rhombohedral Li₇TaO₆ (R3) was studied in r2SCAN, where its volume per atom equals 9.1 Å3/atom.